First-principles data

## C4Nb2TaTi (space group P2/m, no. 10), Hf_Ta defect, 1 in 4
r2SCAN+D3(BJ)+SOC results
remark: doubtful: it includes the strain energy of another functional's geometry
substitution energy E_sub: -0.6 eV

## Mg4CdO5 (space group I4/m), B substituting for Cd, 1 in 4
vdW-DF-cx results
remark: doubtful: it includes the strain energy of another functional's geometry
substitution energy E_sub: 0.9 eV